Computed values

formula & symmetry & functional & vibrational free energy (50 K) [meV/atom] & vibrational free energy (100 K) [meV/atom] & vibrational free energy (200 K) [meV/atom] & vibrational free energy (298 K) [meV/atom] & vibrational free energy (600 K) [meV/atom] & vibrational free energy (1000 K) [meV/atom] \\
\hline
PaBa$_2$O$_4$ & Pbam, orthorhombic & r²SCAN & 42 & 38 & 23 & -3 & -122 & -337 \\
WMn$_3$O$_6$ & R3, rhombohedral & r2SCAN+U & 61 & 59 & 49 & 31 & -62 & -240 \\
TlGeS$_2$ & Pnma, orthorhombic & r2SCAN+rVV10 & 29 & 22 & -4 & -41 & -196 & -461 \\
Sn$_2$FeMgO$_6$ & P1, triclinic & r2SCAN+U & 67 & 66 & 58 & 44 & -38 & -201 \\
SrMn3(PO4)3 & Imma & r2SCAN+U & 85 & 83 & 75 & 60 & -17 & -173 \\
CdCs$_2$Te$_2$ & Ibam, orthorhombic & r2SCAN+rVV10 & 11 & -1 & -40 & -91 & -292 & -619 \\
BaYAgO3 & P21/m & r²SCAN & 45 & 41 & 25 & -1 & -120 & -335 \\
yttrium pentaphosphate (YP$_5$O$_{14}$) & C2/c, monoclinic & r²SCAN & 101 & 100 & 93 & 80 & 10 & -132 \\
Sr2FeAl3O8 & P21 & r2SCAN+U & 74 & 73 & 63 & 47 & -37 & -202 \\
ZnNa$_2$B$_6$O$_{11}$ & C2/c, monoclinic & r²SCAN & 113 & 111 & 104 & 92 & 26 & -109 \\
alpha-lithium iodate & - & r²SCAN & 65 & 63 & 52 & 33 & -60 & -239 \\
Ag$_2$GeSeS$_2$ & Cmc2$_1$, orthorhombic & r²SCAN & 28 & 21 & -5 & -42 & -197 & -462 \\
VAg$_3$SeS$_3$ & R3m, rhombohedral & r2SCAN+rVV10 & 33 & 27 & 4 & -29 & -172 & -421 \\
ordered CuIn$_{0.5}$Ga$_{0.5}$O$_2$ & P$\bar{3}$m1, trigonal & r²SCAN & 60 & 57 & 46 & 26 & -72 & -257 \\
OsFeO$_4$ & I4$_1$md, tetragonal & r2SCAN+U & 71 & 70 & 63 & 48 & -31 & -190 \\
SbOF3 & P212121 & r²SCAN & 62 & 59 & 48 & 28 & -69 & -253 \\
ZrSi$_2$O$_6$ & C2/c, monoclinic & r²SCAN & 93 & 92 & 85 & 73 & 4 & -138 \\
ordered Ba$_{0.5}$Sr$_{0.5}$ZnOTe & P3m1, trigonal & r²SCAN & 32 & 27 & 5 & -27 & -167 & -413 \\
WFe$_2$Ba$_3$O$_9$ & P6$_3$mc, hexagonal & r2SCAN+U & 56 & 54 & 41 & 21 & -81 & -272 \\
Ti$_5$Sr$_4$Si$_4$O$_{22}$ & C2/m, monoclinic & r²SCAN & 78 & 77 & 69 & 54 & -24 & -182 \\
Sr5Ca3Te8 & R-3m & r2SCAN+rVV10 & 19 & 12 & -15 & -55 & -221 & -500 \\
Al$_{16}$Rh$_7$Sc$_6$ & Fm$\bar{3}$m, cubic & r²SCAN & 42 & 40 & 27 & 5 & -106 & -311 \\
Ge$_3$PO$_4$F$_3$ & P1, triclinic & r²SCAN & 64 & 61 & 46 & 23 & -84 & -280 \\
CuGa3As2Te2 & P-4m2 & r2SCAN+rVV10 & 29 & 24 & 3 & -29 & -171 & -418 \\